Calculated properties

[r²SCAN+U] Fe3V2O8 [P-1]: compression modulus = 194 GPa
[r2SCAN meta-GGA] Zn2AuInO4 [R3m]: modulus of elasticity = 106 GPa